Formula & Symmetry & System & Method & Remark & Result \\
\hline
amorphous In-Ga-Zn oxide (In:Ga:Zn = 3:1:2) & - & O atom (bonded to 2 In and 2 Zn; 2.97 Å from the defect) at interstitial H (charge -1; as a hydroxyl; nearest metals In at 2.5 Å, In at 2.6 Å, Zn at 2.6 Å, Zn at 2.7 Å and Zn at 2.7 Å) & DFT-r2SCAN & not checked against measurements; a learned potential made the glass; metals trap two of the electrons, and in HSE06 such forms are almost never as stable as charge +1; includes a lasting rearrangement of the glass; without the cell's charged background, about 0.2 eV higher per unit of positive charge; with the core hole its sign may differ & initial-state ΔBE(O 1s) vs. the O mean in the defect-free film -0.29 eV; defect-induced initial-state shift in the O 1s binding energy of the same atom -0.20 eV \\
solid Cr(C6H5F)(CO)3 (C6H5F has SMILES Fc1ccccc1) & - & molecular crystal in the P21/c structure, primitive cell of 4 formula units & PBE0-D4//rev-vdW-DF2 & the same calculation in rev-vdW-DF2 missed its lab check on differences between like compounds; melting and decomposition are ignored; this method overstates metal-organics' vapor pressures, on average over tenfold & vapour pressure at 25 °C expressed as log₁₀(p/Pa) 0.3; vapour pressure at 75 °C expressed as log₁₀(p/Pa) 2.6; vapour pressure at 125 °C expressed as log₁₀(p/Pa) 4.2; T_subl at p_sat = 1 Torr 337 K \\
polar orthorhombic hafnia & #29 & complex formed by the O vacancy and a C atom occupying an O lattice site (V_{O}–C_{O}), charge +1, spin 1/2, on the O site with 4 Hf at a mean 2.18 Å and the O site with 4 Hf at a mean 2.18 Å, about C1 symmetry, nucleus: Hf with 6 O at 2.06 to 2.34 Å and 1 C at 2.44 Å, 2.44 Å from the atom with the most spin & DD-PBE0 on HSE06 geometries & this charge is never the stable one; the electron may be partly the host's own; the isotropic part lacks core polarization & Hf-177 isotropic HFCC 32.6 MHz; dipolar ¹⁷⁷Hf hyperfine coupling constant T (A∥ = a_iso + 2T) 7.43 MHz \\
gaseous W(CO)5(N2) & - & name: pentacarbonyl(dinitrogen)tungsten & binary-encounter-Bethe (BEB) theory on G0W0 levels//ωB97X-D3(BJ) & not checked against measurements & total electron-impact ionization cross section Q_ion(70 eV) 23.7 Å²; total electron-impact ionization cross section Q_ion(100 eV) 23.8 Å²; total electron-impact ionization cross section Q_ion(200 eV) 20.0 Å²; total electron-impact ionization cross section Q_ion(500 eV) 12.3 Å²; total electron-impact ionization cross section Q_ion(1000 eV) 7.59 Å² \\
bare Cu(111) & - & band of the symmetric Ru-C stretch of CH bonded to two C and Ru (one mode per cell) at the reacting site after the step RuCp2 → Ru(C5H5)* + C5H5*, 0.9 nm² cell & r2SCAN+rVV10 & the product may have lower forms & average bond length for the stretching mode 2.157 Å; longitudinal Cartesian force constant between the bonded atoms 6.7 eV/Å² \\
uncovered, distorted (100) face of TaN in its cubic phase & - & surface N atom (bonded to 5 Ta, and to Mo of the adsorbate; 0.6 Å below the adsorbate-free surface's top heavy atom) beside intact adsorbed MoOCl4, adsorbed at a surface density of 0.65 × 10¹⁴ per cm² & RPBE ΔSCF on r2SCAN+rVV10 geometries & its lab check passed, but had no case like this; the thin slab distorts; the surface is metastable, as it has a lower form; partly dissociated, with a bond stretched by over 18%; the slab is probably too thin, so it may be 0.4 eV off; at best metastable, as a reacted form is lower & N 1s BE (vs. E_F, one-point calibration to experiment) 397.94 eV; ΔBE(N 1s) vs. the substrate peak -0.51 eV \\
Ti substituting for Si close to the interface of SiO2 with the polar 4H-SiC surfaces & - & 1.3 Å into the amorphous SiO2 from interface 2, the C face, (000-1), of 4H-SiC against SiO2, at a site bonded to 1 C + 3 O & HISS & one site in one model; shallow levels aren't counted & q(E_F = E_VBM), 4H-SiC 0.00 e; defect charge state with the Fermi level at the conduction band edge of 4H-SiC -1 e \\
single Co adatom on one layer of pseudomorphic Rh on Ir(111) & - & - & r2SCAN+rVV10 & the added element's arrangement is assumed & shortest adatom–Rh bond length at the saddle point of the hop with the lowest activation energy 2.36 Å; z_TS − z_top(clean) for the lowest-barrier hop 1.88 Å; Bader charge at the saddle point of the lowest-barrier hop 0.37 e; unsigned Hirshfeld spin moment of the adatom in the transition state for the easiest hop 2.36 μ_B \\
alpha-aluminum oxide & #167 & complex formed by the Al vacancy and a Ga atom occupying an Al lattice site (V_{Al}–Ga_{Al}), charge -1, spin 1, about C1 symmetry, nucleus: Al with 6 O at 1.83 to 1.96 Å, 8.25 Å from the atom with the most spin & r2SCAN on HSE06 geometries & the isotropic part lacks core polarization & a_iso(²⁷Al) -11.6 MHz; b(²⁷Al) = (A_∥ − A_iso)/2 0.53 MHz \\
Ga silicate Si-O scission by F⁻(aq) (cluster model SiF3-OGa(OH)2(H2O)) & - & 3 extra explicit H2O, [etchant] = 1 M, associative pathway & ωB97M-V/C-PCM//B3LYP-D4 & this method missed its lab check; includes the metal's uptake of water; the metal may hold too few waters; forms with a further bridge, which can be much lower, were left out & ΔG(separated reactants → reactant complex) at 25 °C -28.4 kJ mol⁻¹; relative Gibbs energy of TS1 (Si-F formation, 25 °C, separated reactants taken as zero) -11.3 kJ mol⁻¹; Gibbs free energy at 25 °C of adduct intermediate Int1 referenced to the infinitely separated reactants -44.9 kJ mol⁻¹; TS2 free energy referenced to the free reactants (H-transfer step, T = 25 °C) -37.8 kJ mol⁻¹; relative Gibbs energy of the adduct INT2 (25 °C, separated reactants as zero) -44.7 kJ mol⁻¹; Gibbs energy of the third activated complex (Si-O bond forming) minus the summed Gibbs energies of the individual reactants at 25 °C -32.3 kJ mol⁻¹ \\
uncovered (111) face of CoSi2 with a terminal silicon–cobalt–silicon trilayer & - & C atom (in C8H21N2Si; bonded to 2 H, N and C; one of 4 alike) of reacted SiH2(NEt2)2 (split into C8H21N2Si (on Co and Si) and H (on Co)), adsorbed at a surface density of 0.91 × 10¹⁴ per cm² & RPBE ΔSCF on r2SCAN+rVV10 geometries & not checked against measurements; other products may be lower & core-level C 1s binding-energy shift (relative to C bonded to 2 H, N and C in gaseous SiH2(NEt2)2, after adding the adsorbate-free surface's work function) -0.08 eV \\
gaseous MoCl2(NCMe) & - & name: (acetonitrile)dichloromolybdenum & ωB97M-V//ωB97X-D3(BJ) & not checked against measurements; a ground state's spin is unsure; the ion may have a lower form & EA_adiab 1.80 eV \\
(111) surface of SrF2 & - & reaction Sr(dmae)* + F* + Hdmae(g) → Sr(dmae)2* + HF(g) (dmae = 2-dimethylaminoethoxide) at a top Sr atom (originally bonded to 7 F), lateral cell area of 1.29 nm² & ωB97M-V//r2SCAN+rVV10 & not checked against measurements; crowded by its periodic images & ligand-uptake reaction energy 0.28 eV \\
Pb single atom + V_S(top) + V_S(bottom), same column, in free-standing 1H-NbS2 monolayer & - & - & rev-vdW-DF2 & not checked against measurements & cross-layer diffusion barrier starting at the landing site 2.47 eV \\
a-InGaZnO4 (6.9 OH/nm²) & - & band of the O-H stretch of hydrogen-bonded OH bonded to In and Zr (one mode per cell) at the reacting site before the step O-ZrCl3* + H2O → O-ZrCl2(OH)* + HCl (earlier: ZrCl4 binds at O-H and loses Cl as HCl), lateral cell size 1.2 nm² & DFT-PBEsol & one small patch, and a learned potential made the glass; other bonds also changed, which the equation doesn't show & average bond length for the stretching mode 1.094 Å \\
cubic yttria & #206 & complex formed by the O vacancy and a Ca atom occupying an Y lattice site (V_{O}–Ca_{Y}), q = -1, Y site (6 × O, 2.28 Å) & DFT-r2SCAN & such values missed their lab check, which had only other elements & yttrium 3d initial-state core-level shift (CLS) in binding energy with respect to the pristine crystal, for the one atom with the lower value among 2 inequivalent types 2.8 Å from the center of the defect -0.37 eV; Y 3d BE(defective) − BE(pristine), initial state only, single atom, higher-valued of 2 kinds of site at 2.8 Å from the defect centre -0.30 eV; Y 3d binding energy shift relative to defect-free bulk in the initial-state approximation (single atom 3.1 Å from the defect centre) -0.16 eV; Y 3d binding energy shift relative to defect-free bulk in the initial-state approximation (single atom 3.6 Å from the defect centre) -0.33 eV; average change in yttrium 3d binding energy from its perfect-crystal value for 2 atoms 4.4 Å from the defect center (initial-state approximation) -0.36 eV \\
RuCl2(CO)3* → RuCl2(CO)2* + CO* on NH/Ru(0001) (NH precoverage = 7.9 nm⁻²) & - & simulation cell of 1.02 nm² in the surface plane & RPBE//rev-vdW-DF2 & the barrier may be too high, as the path starts above the reactants' lowest state; the layer rearranges into a higher form than its reference, and a lower one may exist & E_a,app (from the gas-phase reactant) 0.02 eV; ΔE_a,app (covered − clean), with gas-phase reference states 2.52 eV \\
amorphous In-Ga oxide (In:Ga = 1:1) & - & Ga atom (bonded to 4 O; 3.28 Å from the defect) at interstitial H (charge -1; as H on metal; nearest metals Ga at 1.7 Å, In at 1.8 Å, Ga at 2.7 Å, In at 3.1 Å and Ga at 3.3 Å) & DFT-r2SCAN & such values missed their lab check; a learned potential made the glass; usually not the lowest form at this charge; includes a lasting rearrangement of the glass & ⁷¹Ga QCC (C_Q) -13.6 MHz; electric-field-gradient (EFG) asymmetry η 0.32 \\
copper-doped ZnTe (F-43m) with a dopant concentration of 5.6×10²⁰ atoms/cm³ (3.12% of the zinc replaced) & - & regular array of uncharged dopant atoms, r2SCAN+rVV10-optimized cell of the undoped host, spin-orbit effects omitted & TASK on r2SCAN geometries & not checked against measurements & fraction of spectral weight remaining in the unfolded band at the Fermi surface (FS) 71 %; contribution of copper orbitals to the band on the Fermi surface (FS) 19 %; band weight on replaced host atom (undoped, at FS) 0.5 % \\
chlorine-terminated (101) surface of α-cristobalite SiO2 with 4.9 Cl atoms/nm² & - & O atom (in O3; bonded to 2 O) of reacted O3 (turned into ClO3 (with Cl from the slab, on Si)), adsorbed at a surface density of 0.61 × 10¹⁴ per cm² & r2SCAN ΔSCF on r2SCAN+rVV10 geometries & its lab check passed, but had no case like this; other products may be lower & initial-state contribution to the O 1s core-level shift relative to the substrate peak 4.17 eV \\
Ag substituting for Co at the coincidence interface of Si-terminated CoSi2(111) with β-Si3N4(0001) & - & one solute atom per 0.49 nm², matched at 4:1 surface cells, rotated by 0°, Si3N4 strained by -1.2% and -1.2% & DFT-r2SCAN & this method missed its lab check; an idealized interface, with no sites tried inside the Si3N4; depends on the coverage, as the cell is narrow; the fracture surfaces are metastable & ΔW_sep per solute atom (Rice-Wang), solute on the CoSi2 fracture surface, negative for embrittlement -0.49 eV; ΔW_sep (solute on the CoSi2 fracture surface) -0.16 J/m² \\
monoclinic zirconium dioxide & #14 & complex formed by a Ta atom occupying a Zr lattice site and a N atom occupying an O lattice site (Ta_{Zr}–N_{O}), charge +1, spin 1/2, on the O site with 3 Zr at a mean 2.09 Å, about C1 symmetry, nucleus: N with 1 Ta at 2.03 Å and 2 Zr at 2.18 to 2.25 Å, part of the defect and with the most spin & r2SCAN on HSE06 geometries & this charge is never the stable one; in a test radical the isotropic part was over 25% off the all-electron value & ¹⁴N isotropic hyperfine coupling constant 42.5 MHz; ¹⁴N dipolar HFCC A_dip (A∥ = A_iso + 2A_dip) 36.0 MHz \\
interstitial H near the interface of HfSiO4 on Si(001) & - & 0.1 Å into the amorphous HfSiO4 from interface 2, the lower (001) face of Si against HfSiO4, bonded to 2 Si at charge +1, bonded to 1 Si at charge -1 & DFT-HSE06 & one site in one model; a metastable level; this method missed its lab check & defect level (0/-1) above E_V of a-HfSiO4 4.03 eV; (0/-1) charge transition level below the CBM of amorphous HfSiO4 1.87 eV \\
Pt(111) with one top-layer Pt atom replaced by Nb & - & - & RPBE on rescaled rev-vdW-DF2 geometries & the same calculation in rev-vdW-DF2 missed its lab check on pure metals & substitution energy of Nb for Pt relative to bulk Nb and bulk Pt -2.32 eV; segregation energy E_seg with respect to the same type of site at a depth of 4.6 Å (negative if this site is favoured) 1.02 eV \\
hafnon (hafnium orthosilicate) & - & complex formed by a Ti atom occupying a Hf lattice site and a N atom occupying an O lattice site (Ti_{Hf}–N_{O}), charge 0, spin 1/2, about Cs symmetry, nucleus: Ti with 7 O at 2.01 to 2.27 Å and 1 N at 2.06 Å, part of the defect, 2.06 Å from the atom with the most spin & r2SCAN on HSE06 geometries & not checked against measurements & e²qQ/h of ⁴⁷Ti 37.3 MHz \\
reaction Ru(Me-amd)2(CO)2* → Ru(Me-amd)(CO)2* + Me-amd* on Al-terminated RuAl(100) precovered with 22.3 Ru per nm² & - & 1.61 nm² cell, Me-amd: N,N'-dimethylacetamidinate & harmonic transition-state theory on rev-vdW-DF2 & this method missed its lab check on clean surfaces' barriers; an adsorbed state may be short-lived; the surface itself rearranges; the layer rearranges into a higher form than its reference, and a lower one may exist; the search may have missed a lower arrangement of the layer; no saddle, as the path falls straight to the products; may be too fast, as any rise to the separated fragments isn't counted & 200 °C forward rate constant, log10(k/s⁻¹) 12.9; 300 °C forward rate constant, log10(k/s⁻¹) 13.0; 400 °C forward rate constant, log10(k/s⁻¹) 13.1 \\
amorphous In-Zn oxide (In:Zn = 5:1) & - & O atom (neighbours Zn at 1.93 Å (which has 4 O), In at 2.07 Å (6 O), In at 2.10 Å (5 O)), defect-free, quenched sample 6 & DFT-r2SCAN & not checked against measurements; a learned potential made the glass & initial-state ΔBE(O 1s) vs. the O mean in the defect-free film -0.28 eV \\
a-In–Ga–Zn–O with cation ratio In:Ga:Zn = 1:2:1 & - & O atom (bonded to 1 In, 1 Ga and 1 Zn; to 3 Ga without the defect; 2.73 Å from the defect) at interstitial H (charge -1; as H on metal; nearest metals Ga at 1.5 Å, Ga at 2.6 Å, Ga at 2.8 Å, Ga at 3.4 Å and Zn at 3.4 Å) & HSE06 on r2SCAN geometries & such values missed their lab check; a learned potential made the glass; usually not the lowest form at this charge; includes a lasting rearrangement of the glass & ¹⁷O quadrupole coupling constant (C_Q) -3.50 MHz \\
NH2/H-terminated Si(100)-(2×1) (one of each per dimer, all NH2 on the same side of the dimer row) & - & band of the rock of CH2 bonded to C and N (mixed with the rock of CH3 bonded to C; one mode per cell) at the reacting site after the step N-H* + Hf(NEtMe)4 → N-Hf(NEtMe)3* + HNEtMe, lateral cell size 1.2 nm² & DFT-PBEsol & the product may have lower forms & vibrational frequency in the harmonic approximation 752 cm⁻¹ \\
amorphous indium-zinc oxide (2:1 In:Zn) & - & O atom (bonded to 3 In and 1 Zn; 3.33 Å from the defect) at an O vacancy with one H 3.8 Å away (charge -1; as H on metal; the missing O was bonded to 3 In and 1 Zn; the metals nearest to the vacant site are Zn at 1.8 Å, In at 1.8 Å, In at 2.2 Å, Zn at 2.9 Å and In at 3.2 Å) & HSE06 on r2SCAN geometries & such values missed their lab check; a learned potential made the glass; it may ionize in a larger cell; metals trap two of the electrons, and in HSE06 such forms are almost never as stable as charge +1 & ¹⁷O quadrupole coupling constant (C_Q) 2.61 MHz \\
Si(110) with all other surface sites terminated by H & - & reaction CH3* + H* → CH4(g) (recombinative desorption) at two top atoms that face each other across a trough (Si-CH3 and Ge-H), periodic cell with a 1.25 nm² cross section & rev-vdW-DF2//r2SCAN+rVV10 & r2SCAN+rVV10 missed its lab check on barriers & E_a from the initial state of the path 2.37 eV; activation barrier for the reverse reaction, starting from the adsorbed products 0.77 eV \\
Ni/Al(111) (single adatom, 1.5% biaxial compression) & - & - & r2SCAN+rVV10 & not checked against measurements & hopping diffusion barrier E_hop along the lowest-barrier direction 0.049 eV; barrier for replacement of a surface-layer atom by the adatom (exchange process) 0.563 eV \\